At the PET-OMAD-S (machine-learned potential) level, HfWO5 (C2/m) (+1% uniaxial strain along [001]) shows a volume of 14.0 Å³/atom.
At the BEEF-vdW level, NbCoCu4 (F-43m, cubic) (-3% equibiaxial strain in (001)) shows a volume of 12.4 Å³/atom.
At the HSE06 level, Ba3Mg2Cu2As4 (P-3m1) shows a volume of 26.0 Å³/atom.
According to r²SCAN+D3(BJ), CS2 (P42/mnm) (at 0.5 GPa) has a volume of 25.0 Å³/atom.
At the rev-vdW-DF2 level, TiSn2Pt2Te10 (P3m1, trigonal) shows a volume of 28.0 Å³/atom.
At the r²SCAN level, Zr2Ta2C3 (C2/m, monoclinic) shows a volume of 13.5 Å³/atom.
At the WC level, VMnIrNi (Pmmm, orthorhombic) (remark: doubtful) shows a volume of 12.1 Å³/atom.
At the r²SCAN+D3(BJ) level, SrS3 (P-421m) shows a volume of 22.0 Å³/atom.